DFT results

When Pd (111) on MgSiN2 (100) (β-NaFeO2 structure) is calculated with r2SCAN+rVV10 with HSE06 band edges, the Schottky barrier to the conduction band is 3.62 eV.

We ran r²SCAN on crystalline Mo3HfC4 on amorphous Al2O3 (remark: a learned potential made the glass; this method failed its lab check) and found that its gate electrode EWF is 4.325 eV.

When TiN (001) on YAlO3 (001) (orthorhombic perovskite structure) is calculated with r2SCAN+rVV10 with HSE06 band edges, the Schottky barrier to the conduction band is 2.77 eV.

We ran r²SCAN on Pd3Sn in contact with AlGaN2 (10-10) and found that its interface energy E_int is 1.89 J/m².

We ran a dielectric-dependent hybrid + spin-orbit coupling on the BiGaO3/PbHf0.5Ge0.5O3 heterojunction, pseudomorphic on PbHf0.5Ge0.5O3(001) (remark: this method failed a lab check: barrier for electrons) and found that its CBM of PbHf0.5Ge0.5O3 relative to BiGaO3 is 0.365 eV.

When single-layer Sb2Te3 supported on Nb (110) is calculated with r2SCAN+rVV10 (remark: the sheet didn't stay whole), the Wad (unrelaxed) is 4.023 J/m², the interfacial spacing is 2.214 Å, the WF of the contact is 4.609 eV and the VL shift on addition of the two-dimensional layer is -0.066 eV.

We ran r2SCAN with HSE06 band edges on Ag3Sn in contact with GaAs (110) (remark: this method failed its lab check) and found that its Schottky barrier to the conduction band is 0.80 eV and its Schottky barrier to the valence band is 0.42 eV.

We ran r2SCAN+rVV10 with HSE06 band edges on the monoclinic AlNbO4 (001)/cubic CdS (100) interface and found that its VBM of AlNbO4 relative to CdS is -3.05 eV and its CBM of AlNbO4 relative to CdS is -0.05 eV.

When Pm-3m CuAu3(110) on I-42d CuGaSe2(110) is calculated with r2SCAN+rVV10 (remark: this method failed a lab check: work of separation), the separation work is 1.34 J/m².

When the chalcopyrite MgGeP2 (001)/chalcopyrite MgGeAs2 (001) interface, fit 4 is calculated with HSE (remark: not checked against measurements), the VBM of MgGeP2 relative to MgGeAs2 is -0.54 eV and the CBM of MgGeP2 relative to MgGeAs2 is 0.02 eV.

We ran HSE on CoSi2(001)/Si0.5Ge0.5(001) interface with Pt substituted for Co (areal density 1.62 × 10¹⁴ cm⁻²) (remark: the contact is strongly strained; an idealized interface; the same calculation in r2SCAN failed its lab check) and found that its ΔE vs. main interface site (Co site, 3rd atomic layer of CoSi2) is 0.00 eV and its energy for Co-site substitution in the CoSi2 interior with respect to the main interfacial site is -0.23 eV.

When rhombohedral RbErS2 (10-14) with a cubic CoSi (110) overlayer is calculated with r2SCAN+rVV10 with HSE06 band edges (remark: this method failed a lab check: a barrier's change between two metals on one substrate; 4f levels left out), the Schottky barrier to the conduction band is 1.25 eV and the Schottky barrier to the valence band is 1.91 eV.